Within BEEF-vdW, Nb2Co3Ge (P63/mmc) (remark: doubtful: it includes the strain energy of another functional's geometry) is found to have an enthalpy of formation of -0.3 eV/atom.